Simulation summary

With r²SCAN, we obtain for Ag₂B₂SeTe₃ (space group C2) (ε_biax = +3% in the (001) plane) a distance from B to its farthest first-shell neighbor of 2.339 Å and an εzz (z normal to the (001) plane) of -3.279 %.
With r2SCAN+rVV10, we obtain for AlBN₂ (space group Pm) (ε_biax = +2.4% in the (100) plane) a distance from B to its farthest first-shell neighbor of 1.366 Å and an εzz (z normal to the (100) plane) of -1.179 %.
With r²SCAN, we obtain for B₃As₂Sb (space group Imm2) (ε_biax = -1.2% in the (010) plane) a distance from B to its farthest first-shell neighbor of 2.265 Å and an εzz (z normal to the (010) plane) of 0.372 %.
With r²SCAN, we obtain for B₂NP (space group Pmc2₁) (ε_biax = -1.2% in the (100) plane) a distance from B to its farthest first-shell neighbor of 1.680 Å and an εzz (z normal to the (100) plane) of 0.317 %.
Calculations on BClBrI (space group P2₁/m) (P = 1 GPa) with HSE06+D3 yield a distance from B to its farthest first-shell neighbor of 2.105 Å and a (V − V0)/V0 of -15.29 %.
Calculations on chromium tetraboride (CrB₄) (space group Immm) (ε_biax = +1.6% in the (001) plane) with r²SCAN yield a distance from B to its farthest first-shell neighbor of 1.891 Å and an εzz (z normal to the (001) plane) of -0.260 %.
Calculations on AlB₂N₃ (space group Cmc2₁) (ε_biax = +2% in the (001) plane) with r²SCAN yield a distance from B to its farthest first-shell neighbor of 1.669 Å and an εzz (z normal to the (001) plane) of -1.111 %.